Computed values

When the band of the Si-N stretch of NH2 bonded to Si (2 modes per cell) at the reacting site before the step N-H* + SiH3(NiPr2) → N-SiH3* + HNiPr2 on β-Si<sub>3</sub>N<sub>4</sub>(0001) (NH<sub>2</sub>: 6.0 nm⁻², NH: 6.0 nm⁻²) (simulation cell of 1.5 nm²) is calculated with DFT-PBEsol (remark: such values missed their lab check in r2SCAN+rVV10), the intensity-weighted band centre (harmonic) is 826 cm-1.

When the band of the torsion of OH bonded to Si (one mode per cell) at the reacting site before the step O-H* + O-Ru(EtCp)* → (O)2Ru* + EtCpH (earlier: Ru(EtCp)(dmpd) binds at O-H and loses dmpd as Hdmpd; dmpd = 2,4-dimethylpentadienyl) on a-SiO<sub>2</sub> with 4.1 surface OH sites per nm² (simulation cell of 1.5 nm²) is calculated with r²SCAN+rVV10 (remark: such values missed their lab check in r2SCAN+rVV10; one small patch, and a learned potential made the glass), the harmonic vibrational wavenumber ν̃ is 941 cm-1 and the harmonic wavenumber after deuteration (H → D) is 679 cm-1.

We ran rev-vdW-DF2 on the band of the torsion of CH3 bonded to three Ru (one mode per cell) at the reacting site after the step NMe2* → NMe* + CH3* (earlier: NMe2 is adsorbed alone) on bare Ru(0001) (1.0 nm² cell) (remark: such values missed their lab check in r2SCAN+rVV10; the product may have lower forms) and found that its harmonic vibrational wavenumber ν̃ is 474 cm-1.

We ran PBEsol at r²SCAN's lattice on a C substitutional on O complexed with a Ge substitutional on Zr in monoclinic ZrO<sub>2</sub> in P2<sub>1</sub>/c (charge +4, at a 3-fold site of O, C1 symmetry, local vibrational mode: the 2nd highest of 3, mainly a stretch of O-C) (remark: its lab check passed, but had no case like this) and found that its ω<sub>harm</sub> is 1395 cm-1.